Simulation summary

Compound & Space group & System & Theory & Remark & Result & observed \\
\hline
LiFeP & P4/nmm, tetragonal & copper-for-lithium substitution, 25% Cu-doped & DFT-LDA & - & DOS near E$_{F}$ (about ±0.4 eV) 0.572 states/eV per atom & - \\
hexagonal Y$_{2}$O$_{2}$S & P$\bar{3}$m1, trigonal & (11$\bar{2}$0) surface, 5.6 Å thin film & vdW-DF-cx & - & ionization potential 3.93 eV & - \\
Sr$_{2}$HfTiO$_{6}$ & I4/m, tetragonal & (1 0 0) surface, 8.3 Å thin film & DFT-LDA & - & surface energy γ 1.41 J m-2 & - \\
W2Mo & P-3m1 & (10-10) surface, 15.4 Å film & DFT-LDA & - & DOS near E$_{F}$ (about ±0.2 eV) 0.598 states/eV per atom & - \\
SnGeO$_{4}$ & I4$_{1}$md, tetragonal & (1 1 0) surface, 4.7 Å thin film & GGA-PBE & - & ⟨d$_{NN}$⟩ 1.888 Å; film thickness measured between the outermost atomic centers 4.370 Å; shortest interatomic distance 1.827 Å & - \\
Pb5SeTe4 & Fmmm & Ga substituting for Pb (next to 4 Se and 2 Te), 1 in 15 & GGA-PBE & - & cell length a 6.434 Å; length of lattice vector b 6.538 Å; c-axis lattice parameter 32.36 Å; average of the 6 shortest interatomic distances from the doping site 3.189 Å; per-atom volume change ΔV/V$_{0}$ -0.960 % & - \\
Sr$_{2}$MgB$_{2}$O$_{6}$ & C2/m, monoclinic & (1 0 0) surface, 3.9 Å thin film & RPBE & - & ionization potential 3.54 eV & - \\
CoNiCdGe & P4mm, tetragonal & (1 1 0) surface, 8.0 Å thin film & GGA-PBEsol & - & work function 4.57 eV & - \\
Au2InGa2 & P63/mmc & neutral Au vacancy, 30-atom cell & r²SCAN & - & average nearest-neighbor outward relaxation at the defect site -0.172 Å; largest displacement of a host atom 0.315 Å & - \\
Co$_{4}$Al$_{3}$Fe & Im$\bar{3}$m, cubic & neutral cobalt-site vacancy, 32-atom supercell & r²SCAN & - & DOS near E$_{F}$ (about ±0.4 eV) 0.475 states/eV per atom; DOS spin polarization near E$_{F}$ 0.97 %; total spin moment per cell 21.29 μ_B; largest local magnetic moment (spin contribution) 2.885 μ_B & - \\
GaAl$_{2}$NAs$_{2}$ & Imm2, orthorhombic & (1 0 0) surface, 3.8 Å thin film & DFT-LDA & - & E$_{vac}$ − E$_{CBM}$ 3.61 eV & - \\
FeSc$_{2}$S$_{4}$ & Fd$\bar{3}$m, cubic & - & MS2 & - & largest local magnetic moment (spin contribution) 3.411 μ_B & - \\
InGaAsP & P3m1, trigonal & (11$\bar{2}$0) surface, 6.2 Å thin film & DFT-LDA & - & ionization potential 5.61 eV & - \\
Co$_{2}$Cu & I4/mmm, tetragonal & (1 0 0) surface, 6.4 Å thin film & GGA-PBE & - & DOS near E$_{F}$ (about ±0.2 eV) 0.936 states/eV per atom; DOS spin polarization near E$_{F}$ -64.88 %; largest local magnetic moment (spin contribution) 1.865 μ_B & - \\
beta-Si$_{3}$N$_{4}$ & - & neutral lithium in an interstitial position, 28-atom supercell & GGA-PBE & - & largest displacement of a host atom 0.066 Å & - \\
ScAlN$_{2}$ & P$\bar{6}$m2, hexagonal & (11$\bar{2}$0) surface, 5.2 Å thin film & DFT-LDA & - & ionization potential 3.87 eV & - \\
Ge$_{3}$Sn$_{3}$N$_{8}$ & P$\bar{6}$, hexagonal & - & PET-OMat-S+D3(BJ) (machine-learned potential) & - & volume 14.2 Å3/atom & - \\
SnTe & R-3m & sheet, 2 layers & GGA-PBEsol & - & E$_{vac}$ − E$_{CBM}$ 4.14 eV & SnTe (cubic, Fm-3m): electron affinity = 4.5 eV (298 K) \\
coloradoite (HgTe) & - & (1 1 0) surface, 9.3 Å thin film & SevenNet-l3i5 (machine-learned potential) & - & surface energy γ 0.08 J m-2 & - \\
Cu2GaAlO4 & P-3m1 & (10-10) surface, 5.0 Å film & GGA-PBEsol & - & surface energy γ 0.85 J m-2 & - \\
HfZrO$_{4}$ & Pmmn, orthorhombic & (1 0 0) surface, 5.4 Å thin film & GGA-PBEsol & - & ionization potential 4.69 eV & - \\
YIn$_{2}$Cu$_{3}$O$_{6}$ & C2/m, monoclinic & - & SevenNet-0+D3(BJ) (machine-learned potential) & - & ΔH$_{f}$ -1.56 eV per atom & - \\
Mg$_{4}$SnGeSi$_{2}$N$_{8}$ & P1, triclinic & neutral silicon-site vacancy (site 1 of 2), 32-atom supercell & optB88-vdW & - & total spin moment per cell 2.003 μ_B; largest local magnetic moment (spin contribution) 0.495 μ_B & - \\
HfSe$_{2}$ & P$\bar{3}$m1, trigonal & ε$_{biaxial}$ = -1.5%, strain plane (0001) & PBE+D3(BJ) & - & cell length a 3.660 Å; c-axis lattice parameter 6.114 Å & unstrained HfSe2 (CdI2 type, P-3m1): a = 3.748 Å \\
Al$_{3}$NPAs & P3m1, trigonal & (11$\bar{2}$0) surface, 3.7 Å thin film & WC & doubtful: it includes the strain energy of another functional's geometry & surface energy γ 0.36 J m-2 & - \\
TaNbV$_{2}$O$_{10}$ & Pm, monoclinic & nitrogen-for-oxygen substitution (site 10 of 10), 10% N-doped & WC & - & total spin moment per cell 1 μ_B; largest local magnetic moment (spin contribution) 0.680 μ_B & - \\
Sb4SSe2Te3 & Cm & sheet, 2 layers & HSEsol & - & calculated minimum direct band gap 0.448 eV & - \\
Mg$_{2}$SnO$_{4}$ & Pbam, orthorhombic & (1 0 0) surface, 7.8 Å thin film & SevenNet-l3i5 (machine-learned potential) & - & surface energy γ 1.42 J m-2 & - \\
fcc Tc & - & (0 0 1) surface, 9.7 Å thin film & GGA-PBE & - & surface energy γ 2.95 J m-2 & - \\
TiNbCN & C2/m & (010) surface, 7.7 Å film & GGA-PBEsol & - & DOS near E$_{F}$ (about ±0.2 eV) 0.471 states/eV per atom & - \\
CoPdSi2 & P21 & - & GGA-PBEsol & - & shortest interatomic distance 2.344 Å & - \\
C40 TaSi$_{2}$ & - & (0001) surface, 11.0 Å thin film & GGA-PBEsol & doubtful: it includes the strain energy of another functional's geometry & surface energy γ 2.65 J m-2 & - \\